Calculated properties

With TASK, we obtain for Ga_Si near the interface of the SiO2-capped polar faces of GaN (interface 1 between GaN (Ga face, (0001)) and amorphous SiO2, 5.9 Å into the SiO2, 4 O nearest neighbours) (remark: one site in one model; shallow levels aren't counted) a defect charge q stable over the whole GaN bandgap of -1 e.
Calculations on C on N's site with added H near the interface of Al2O3 on GaN(0001) (interface 2 (Al2O3 on N-polar GaN(000-1)), 6.1 Å into the GaN) with TASK (remark: one site in one model; shallow levels aren't counted) yield a defect charge q stable over the whole GaN bandgap of 0.00 e.
Calculations on a V_O–2F complex near the HfO2/GaN(0001) interface (interface 1 between GaN (Ga face, (0001)) and amorphous HfO2, 0.8 Å into the HfO2) with HISS (remark: one site in one model; shallow levels aren't counted; includes a wider rearrangement of the stack) yield a defect charge q stable over the whole GaN bandgap of 0.00 e.
With DFT (r2SCAN), we obtain for a dangling bond on a Si atom bonded to three N, with F added, near the interface of Si3N4 on GaN(1-100) (z = 5.0 Å into amorphous Si3N4, with z = 0 at interface 2) (remark: one site in one model; shallow levels aren't counted; a lower structure may be missing) a defect charge q stable over the whole GaN bandgap of 0.00 e.